First-principles data

Formula & Space group & Case & Functional & Result \\
\hline
MoSSe & P$\bar{6}$m2, No. 187 & Sc atom occupying a Mo lattice site (next to 6 S), site fraction 1/8 & r²SCAN+D3(BJ) & largest spin moment on one atom 0.196 μB \\
ordered Sc$_{0.5}$Ga$_{0.5}$N (11$\bar{2}$0) surface & P3m1, No. 156 & film thickness 5.1 Å & vdW-DF-C09 & calculated smallest direct gap 1.557 eV \\